Computed values

| compound | system | theory | remark | result |
|---|---|---|---|---|
| α-cristobalite SiO2(101) with a surface Si–CH3 density of 4.9 nm⁻² | F atom (bonded to Si of the surface) of reacted ClF3 (split into ClF (with no bond to the surface), CH3F (with CH3 from the slab, with no bond to the surface) and F (on Si)), coverage 0.61 per nm² | r2SCAN ΔSCF on r2SCAN+rVV10 geometries | not checked against measurements; other products may be lower | ΔE_B(F 1s) vs. the mean for inequivalent Cl-bound F in ClF3(g) -1.33 eV; initial-state part of the F 1s shift (relative to F bonded to Cl in gaseous ClF3, the mean over its unlike such atoms) -1.16 eV; final-state (screening) part of the F 1s shift (relative to F bonded to Cl in gaseous ClF3, the mean over its unlike such atoms) -0.17 eV |
| clean Mo(110) | F atom (in F5W; bonded to W) of the adsorbed product of the step WF6 → WF5* + F*, coverage 0.89 per nm² | r2SCAN ΔSCF on r2SCAN+rVV10 geometries | not checked against measurements; the product may have lower forms; a charge-transfer final state, so the main line may lie higher | ΔBE(F 1s) vs. F bonded to W in WF6(g) (adsorbate-free surface work function Φ added) -5.63 eV; electronic relaxation part of the work-function-corrected fluorine 1s XPS shift vs. F attached to W in WF6 vapour (Φ of the adsorbate-free surface added) -2.46 eV |
| Si(100)-(2×1) with two H atoms per dimer, one at each end | F atom (bonded to Ta; F-Ta 1.87 Å; one of 4 alike) of intact adsorbed TaF5, coverage 0.85 per nm² | HSE06 ΔSCF on r2SCAN+rVV10 geometries | not checked against measurements; less sure, as electrons probably drifted into a level that the hole pulls down | F 1s XPS chemical shift with respect to the F atom of gas-phase TaF5 that is bound to Ta and lies 1.88 Å from its non-hydrogen neighbour -1.97 eV |
| bare CoSi2(111), ending in a Si-Co-Si trilayer | F atom (bonded to Si of the surface) of reacted CF (split into C (on Si) and F (on Si)), coverage 0.91 per nm² | PBEsol ΔSCF on r2SCAN+rVV10 geometries | not checked against measurements; other products may be lower | ΔBE(F 1s) vs. F bonded to H in HF(g) (adsorbate-free surface work function Φ added) -4.14 eV |
| clean monoclinic HfO2(-111) slab | F atom (bonded to C, and to Hf of the surface) of intact adsorbed CF4, coverage 0.76 per nm² | HSE06 ΔSCF on r2SCAN+rVV10 geometries | not checked against measurements | ΔE_B(F 1s) relative to C-bonded F in CF4 gas -0.54 eV |
| bare RuAl(110) surface | F atom (bonded to Ta, and to Al of the surface) of intact adsorbed TaF5, coverage 1.00 per nm² | RPBE ΔSCF on r2SCAN+rVV10 geometries | not checked against measurements | F 1s CLS w.r.t. Ta-bound F in TaF5(g) (heavy-neighbour distance 1.84 Å, adsorbate-free surface WF added) -4.01 eV |
| bare TiN(100) surface | F atom (in C5H2F5O2; bonded to C, and to Ti of the surface) of reacted hexafluoroacetylacetone (enol) (split into C5H2F5O2 (on Ti) and F (on Ti)), coverage 0.86 per nm² | PBEsol ΔSCF on r2SCAN+rVV10 geometries | not checked against measurements; other products may be lower | core-level F 1s binding-energy shift (relative to F bonded to C in gaseous Hhfac, 1.35 Å from its heavy neighbour, after adding the adsorbate-free surface's work function) -3.63 eV |
| bare α-Al2O3 (0001) substrate | F atom (bonded to Al of the surface; one of 3 alike) of reacted NF3 (split into NO (with O from the slab, with no bond to the surface) and 3 × F (on Al)), coverage 0.73 per nm² | HSE06 ΔSCF on r2SCAN+rVV10 geometries | not checked against measurements; other products may be lower | ΔE_B(F 1s) relative to N-bonded F in NF3 gas -5.47 eV |